{"compound": "orthorhombic Mg2Cd3S4Se", "space_group": "Imm2, no. 44", "method": "DFT-PBEsol", "CBM effective mass [m₀]": 0.17}
{"compound": "Ca4AsPO", "space_group": "I4mm", "method": "DFT-r2SCAN", "CBM effective mass [m₀]": 0.31}
{"compound": "orthorhombic Ga2Al2BN5", "space_group": "Imm2, no. 44", "method": "TASK", "CBM effective mass [m₀]": 0.41}
{"compound": "monoclinic Ca2SnPb3Te6", "space_group": "C2, no. 5", "method": "DFT (LDA)", "remark": "doubtful", "CBM effective mass [m₀]": 0.13}
{"compound": "monoclinic CaTeO4 (calcium tellurate)", "space_group": "P2/c, no. 13", "method": "DFT-HSE06", "CBM effective mass [m₀]": 0.52}
{"compound": "K2GaAlO4", "space_group": "P2/m", "method": "DFT-r2SCAN", "CBM effective mass [m₀]": 0.38}
{"compound": "Sc6InN7", "space_group": "Immm", "method": "DFT-PBEsol", "CBM effective mass [m₀]": 0.25}
{"compound": "trigonal CsSrInI6", "space_group": "P312, no. 149", "method": "DFT-PBEsol", "CBM effective mass [m₀]": 0.69}
{"compound": "monoclinic Ba5SrS2Se4", "space_group": "C2/m, no. 12", "method": "DFT-r2SCAN", "remark": "doubtful", "CBM effective mass [m₀]": 0.43}
{"compound": "Ag2LiSbTe4", "space_group": "I-42m", "method": "DFT-HSE06", "remark": "doubtful", "CBM effective mass [m₀]": 0.15}
{"compound": "rhombohedral MnHfF6", "space_group": "R-3, no. 148", "method": "r2SCAN+rVV10", "remark": "doubtful: it relaxed to a cell whose proportions differ from the given one's by over 8%", "CBM effective mass [m₀]": 0.56}
{"compound": "tetragonal AgAlGeO4", "space_group": "I-4, no. 82", "method": "AM05", "CBM effective mass [m₀]": 0.39}
{"compound": "cubic SrY2O4 (strontium yttrate)", "space_group": "Fd-3m, no. 227", "method": "DFT-r2SCAN", "CBM effective mass [m₀]": 0.46}
{"compound": "tetragonal Ba4Ca2HfO8", "space_group": "I4/mmm, no. 139", "method": "HLE17", "CBM effective mass [m₀]": 0.78}
{"compound": "orthorhombic Y3TaS7", "space_group": "Cmcm, no. 63", "method": "DFT-r2SCAN", "remark": "doubtful", "CBM effective mass [m₀]": 0.43}
{"compound": "orthorhombic LaYBi2O4Se2", "space_group": "Amm2, no. 38", "method": "DFT-PBEsol", "CBM effective mass [m₀]": 0.23}